We ran DFT (LDA) on CrHgO2 in R-3m (spins 90° spiral) and found that its N(E) within ~0.4 eV of EF is 0.714 states/eV per atom, its maximum local spin moment is 2.071 μB and its ΔE relative to the FM-initialised state is 77.25 meV per Cr atom.
We ran DFT-PBEsol on monoclinic FePd4Pt4 in C2/m, no. 12 and found that its minimum optical phonon frequency ω_min at the Γ point (imaginary modes negative) is 77.25 cm^-1.
We ran DFT-PBEsol on monoclinic SnGa4S7 in Pc, no. 7 and found that its harmonic mean of the directional hole effective masses is 1.245 m_0.
We ran DFT-r2SCAN on CaLiAs in P-6m2 and found that its atomic volume is 21.4 Å³ per atom.